compound & system & theory & remark & magnitude of the net spin population on the first reactant's atoms \\
\hline
transition state of the gas-phase oxygen transfer Ir(C2H4)(acac) + N2O → IrO(C2H4)(acac) + N2 & singlet path; acac: acetylacetonate & ωB97X-D3(BJ) & spin-contaminated & 0.42 \\